[DFT (PBEsol)] V₂MoRu (space group Fm-3m) (remark: doubtful): average electron speed at the Fermi level = 3.175 10⁵ m/s
[r2SCAN meta-GGA] NbCu (space group Cmcm) (remark: doubtful): average electron speed at the Fermi level = 4.456 10⁵ m/s
[vdW-DF3-opt1] MoAu (space group Cmme), on the lattice of NbAu: average electron speed at the Fermi level = 4.615 10⁵ m/s
[DFT (PBEsol)] PtAu₃ (space group C2/m), ε_biax = +2.4% in the (001) plane, all other strains zero: average electron speed at the Fermi level = 7.382 10⁵ m/s, strain energy per atom = 22.42 meV/atom, average in-plane stress (tensile positive) = 8.524 GPa
[HSE06 hybrid DFT] Sc2RuIn (space group P4/mmm) (remark: doubtful): average electron speed at the Fermi level = 7.964 10⁵ m/s
[DFT-LDA] ordered PdGe₀.₅Si₀.₅ (space group P4mm) (remark: doubtful): average electron speed at the Fermi level = 7.155 10⁵ m/s
[MVS] Pd3Ag (space group Pm-3m), -2.25% biaxial strain in the (001) plane (remark: doubtful): average electron speed at the Fermi level = 3.018 10⁵ m/s
[HISS] alpha-ditantalum carbide (space group P-3m1) (remark: doubtful): average electron speed at the Fermi level = 5.380 10⁵ m/s
[DFT-LDA] BaNi (space group P6₃/mmc) (remark: doubtful): average electron speed at the Fermi level = 2.286 10⁵ m/s
[MS-B86bl] Sc₂ZrMg (space group Pmmm): average electron speed at the Fermi level = 2.024 10⁵ m/s
[r2SCAN meta-GGA] LiYAuGa (space group F-43m) (remark: doubtful): average electron speed at the Fermi level = 6.836 10⁵ m/s
[WC] PtPd₂Cd (space group P4/mmm) (remark: doubtful): average electron speed at the Fermi level = 3.657 10⁵ m/s
[r²SCAN-L] RhPt3 (space group Pmmm) (remark: doubtful): average electron speed at the Fermi level = 2.881 10⁵ m/s
[DFT (PBEsol)] VAgGa₂ (space group P4/mmm) (remark: doubtful): average electron speed at the Fermi level = 4.037 10⁵ m/s
[HSE06 hybrid DFT] ScZrRuCu (space group F-43m), lattice fixed to that of ScZrRuIr (remark: doubtful): average electron speed at the Fermi level = 5.557 10⁵ m/s
[mBEEF] CsCl-type MnPd, ε_biax = +2% in the (110) plane, all other strains zero (remark: not the ground state; doubtful): average electron speed at the Fermi level = 5.337 10⁵ m/s
[TPSS] Ca₂AuPd (space group Fm-3m) (remark: doubtful): average electron speed at the Fermi level = 7.073 10⁵ m/s
[TASK] MgWRh₂ (space group P4/mmm), (100)-plane biaxial strain: +3% (remark: doubtful): average electron speed at the Fermi level = 5.362 10⁵ m/s
[N12] L10 AuCu (space group P4/mmm) (remark: doubtful): average electron speed at the Fermi level = 9.830 10⁵ m/s
[DFT (PBEsol)] Mg₂ZnIn (space group Cmmm): average electron speed at the Fermi level = 10.91 10⁵ m/s, G_VRH = 19.75 GPa, VRH-averaged elastic modulus E = 52.20 GPa, Drude plasma energy ħω_p averaged over directions = 8.956 eV, ⟨ρλ⟩ (orientational average) = 8.149 10⁻¹⁶ Ω m², Poisson's ratio νH in the Hill approximation = 0.321
[DFT-LDA] hcp Co (space group P63/mmc), +2% uniaxial strain along [1-100] (remark: doubtful): average electron speed at the Fermi level = 3.595 10⁵ m/s
[rMS-RPBEl] V₂CuSi (space group P4/mmm) (remark: doubtful): average electron speed at the Fermi level = 3.685 10⁵ m/s
[r2SCAN meta-GGA] Ba₂CoGa (space group R3m), ε_[11-20] = -0.5%, uniaxial (remark: doubtful): average electron speed at the Fermi level = 1.940 10⁵ m/s
[DFT (PBEsol)] AgZr (space group P-3m1) (remark: doubtful): average electron speed at the Fermi level = 3.037 10⁵ m/s
[WC] Ti2CS (space group R3m), on the lattice of Hf2CS: average electron speed at the Fermi level = 2.713 10⁵ m/s
[optB88-vdW] AuPd₂Zn (space group P4/mmm) (remark: doubtful): average electron speed at the Fermi level = 5.468 10⁵ m/s
[DFT-LDA] RuPt₃ (space group Pmmm), lattice fixed to that of RuIr₃ (remark: doubtful): average electron speed at the Fermi level = 3.793 10⁵ m/s
[vdW-DF-cx] Ag₃Al (space group Cmmm), lattice fixed to that of Zn₃Al (remark: doubtful): average electron speed at the Fermi level = 9.822 10⁵ m/s
[N12] FePdPt₂ (space group P4/mmm), ε_[110] = -1.5%, uniaxial (remark: doubtful): average electron speed at the Fermi level = 2.652 10⁵ m/s, spin polarisation in the vicinity of the Fermi level = -53.97 %
[r2SCAN meta-GGA] AuInAg₂ (space group P4mm), lattice fixed to that of AuInSn₂ (remark: doubtful): average electron speed at the Fermi level = 8.222 10⁵ m/s
[r2SCAN meta-GGA] MgGa₂ (space group P6/mmm) (remark: doubtful): average electron speed at the Fermi level = 12.83 10⁵ m/s
[HSE06 hybrid DFT] CaSn₂Sb (space group P4/mmm) (remark: doubtful): average electron speed at the Fermi level = 7.494 10⁵ m/s